DFT results

HSE06 + SOC gives Al0.8125Ga0.1875P/GaAs on GaAs(001) an electron barrier from the first layer into the second of 0.239 eV, a hole barrier from the first layer into the second of -0.788 eV, a calculated first layer's gap of 1.85 eV and a calculated second layer's gap of 1.30 eV. r²SCAN+rVV10 gives Ti2AlN(10-10) (P63/mmc) on a KCl(100) (Fm-3m) substrate a shortest distance across of 2.71 Å and an interface dipole of 2.34 eV. r²SCAN predicts that the (101) surface of LiCu4 in I4/m, tetragonal has a surface energy of 1.41 J/m2. r²SCAN+rVV10 gives MoSe2(0001) (P63/mmc) on a Cs2HgO2(001) (I4/mmm) substrate a work of separation of 0.237 J/m², a shortest distance across of 3.68 Å and an interface dipole of 1.50 eV.